PET-OMat-S (machine-learned potential) predicts that rhombohedral V6Fe7 [R-3m] has a volume of 12.0 Å³/atom.
HSE06@PBE predicts that Sr2SbTaO6 [Fm-3m] (at 6 GPa) has a theoretical band gap of 2.15 eV.
In the lab, SnCdAg2S4 (orthorhombic, Cmc21) shows a density of 4.9521 g/cm³ (X-ray density). DFT (r2SCAN) gives orthorhombic SnCdAg2S4 [Ama2] a density of 4.852 g/cm³, a mean distance to the nearest neighbour of 2.456 Å, a lattice constant a of 8.317 Å, a lattice constant b of 8.295 Å, a lattice constant c of 11.41 Å and a mean distance from the Cd site to its 4 nearest neighbours of 2.563 Å.
DFT (LDA) predicts that orthorhombic NiIrSr [Imma] (+0.8% uniaxial strain along [100]) has a density of states within about 0.2 eV of the Fermi level of 0.766 states/eV per atom.
HSE12s+SOC gives orthorhombic Al3Pt5 [Cmmm] a density of states within about 0.2 eV of the Fermi level of 0.259 states/eV per atom.
r²SCAN+rVV10 gives monoclinic FeZrLuGe2 [C2/m] (on the lattice of ScZrFeGe2) a density of states within about 0.2 eV of the Fermi level of 0.609 states/eV per atom.
DFT (PBEsol) predicts that tetragonal SnPt5P [P4/mmm] has a volume of 15.7 Å³/atom.
r²SCAN+rVV10 gives PtTaSe4 [C2/m] a mean distance from the Pt site to its 6 nearest neighbours of 2.549 Å.